Calculated properties

When the aqueous cleavage of the Si-O bond of Si(SiH3)3-OH (a cluster model of silicon) by HF2⁻ (3 further explicit waters, etchant at 1 mol/L, associative path) is calculated with LC-ωPBE-D3(BJ)/SMD//B3LYP-D4 (remark: this method missed its lab check; the change with temperature is unreliable), the log10 of the per-bond transition state theory rate in s⁻¹ at 80 °C in 1 M etchant is 2.1.
When the gas-phase reaction CoMe(CO)4 → CoMe(CO)3 + CO is calculated with a collision-limit estimate on ωB97M-V//PBE0-D3(BJ) (remark: not checked against measurements; a ground state's spin is unsure), the upper limit of log10 k∞ (k∞ in s⁻¹) at 200 °C is 7.3, the upper limit of log10 k∞ (k∞ in s⁻¹) at 300 °C is 9.2 and the upper limit of log10 k∞ (k∞ in s⁻¹) at 400 °C is 10.6.
We ran LAK on r²SCAN geometries on an H atom (neighbours Ga at 1.55 Å (which has 3 O); nearest O at 2.65 and 2.82 Å) at an O vacancy holding one H (charge 0; as H on metal; the missing O was bonded to 3 Ga; nearest metals Ga at 1.7 Å, Ga at 1.9 Å, Ga at 2.1 Å, Zn at 2.6 Å and Zn at 3.4 Å) in amorphous Ga-Zn oxide (Ga:Zn = 1:2) (remark: a learned potential made the glass; it may ionize in a larger cell; this form is never the stable one in HSE06) and found that its N$_{s}$↑ − N$_{s}$↓ in the atom's PAW sphere is 0.014 electrons.
When an O atom (bonded to 4 In; 3.87 Å from the defect) at an O vacancy (charge 0; the missing O was bonded to 3 In and 1 Ga; nearest metals In at 2.1 Å, In at 2.1 Å, Ga at 2.2 Å, In at 2.4 Å and In at 2.6 Å) in amorphous In-Ga-Zn-O (In:Ga:Zn = 3:1:1) is calculated with r2SCAN (remark: such values missed their lab check; a learned potential made the glass; it may ionize in a larger cell), the electric quadrupole coupling constant C_Q of the O-17 nucleus is -2.21 MHz and the EFG asymmetry parameter η is 0.67.
We ran RPBE//rev-vdW-DF2 on CFO(ads) on Ir(111) (remark: the same calculation in rev-vdW-DF2 missed its lab check) and found that its E$_{f}$ (vs. H$_{2}$O(g), CH$_{4}$(g), HF(g), H$_{2}$(g)) is 2.23 eV.
When the asymmetric Σ3 [1$\bar{1}$0] tilt boundary in NaCl-type ZrN with (110) of one grain facing (114) of the other is calculated with RPBE (remark: not checked against measurements), the GBE (grain boundary energy) is 1.192 J m-2.
When rutile TiO2 with 1 Zr for Ti in 8 formula units ((001) film at 0% biaxial strain, space group C2/m) is calculated with r²SCAN+rVV10 (remark: not checked against measurements), the average length of the bonds to titanium is 1.953 Å, the shortest Ti bond length is 1.873 Å, the CN_eff(Ti) is 5.8, the maximum deviation of titanium from its ideal crystallographic position is 0.15 Å, the average length of the bonds to zirconium is 2.072 Å and the shortest Zr bond length is 2.060 Å.
When gaseous SeEt2 (name: diethylselenium) is calculated with binary-encounter-Bethe (BEB) theory on Hartree-Fock orbitals with an ωB97M-V threshold (remark: not checked against measurements), the total electron impact ionisation cross-section at 10 eV is 0.594 Å², the total electron impact ionisation cross-section at 12 eV is 1.32 Å², the total electron impact ionisation cross-section at 15 eV is 2.86 Å², the total electron impact ionisation cross-section at 20 eV is 6.28 Å², the total electron impact ionisation cross-section at 30 eV is 11.1 Å² and the total electron impact ionisation cross-section at 50 eV is 14.9 Å².
We ran LDA on wurtzite AlN with Y on 8.33% of the cation sites, with the dopants filling whole columns along c (stress-free, Al44Y4N48 cell) and found that its open-circuit longitudinal sound velocity along the c axis is 10.20 km/s.
When Si-doped Ti(0001) (one substitutional dopant, site 2.2 Å below the surface) is calculated with BEEF-vdW on rescaled rev-vdW-DF2 geometries (remark: the same calculation in rev-vdW-DF2 missed its lab check on pure metals; magnetic, but relaxed without spin), the substitutional formation energy E$_{form}$ (Si supplied by solid silicon, Ti removed to solid titanium) is -1.47 eV and the energy of segregation from the corresponding site 4.5 Å deep to this site (negative if favorable) is 0.16 eV.
When a 2-atom Sn cluster on graphene (lowest form found, unreacted with the surface) is calculated with rev-vdW-DF2 (remark: the same calculation in r2SCAN+rVV10 missed its lab check), the average adatom–adatom binding energy per atom of the cluster, isolated-adatom reference (positive = attractive) is 1.02 eV and the binding energy of one atom to the rest of the adsorbed cluster, relative to an isolated adatom (positive if bound) is 2.03 eV.
We ran PBEsol on Nb_Al-V_Al pair in NbAl$_{3}$ (space group #139) (D022 structure) (remark: the same calculation in r2SCAN missed its lab check on diffusion in compounds) and found that its effective E$_{f}$ of the defect in stoichiometric material at 300 °C is 3.37 eV.